DFT results

Task: estimate the r²SCAN result for a Zn atom (bonded to 4 O; 3.66 Å from the defect) at an O vacancy (charge 0; the missing O was bonded to 2 Ga and 1 Zn; nearest metals In at 2.1 Å, Zn at 2.1 Å, Ga at 2.2 Å, Ga at 2.9 Å and In at 3.2 Å) in a-InGaZnO4 (remark: not checked against measurements; a learned potential made the glass; with the core hole its sign may differ).
Answer: initial-state Zn 1s core-level shift (CLS) from the mean Zn binding energy in the defect-free film 0.54 eV and ΔEB(Zn 1s, initial state) with respect to the same site in the defect-free cell -0.01 eV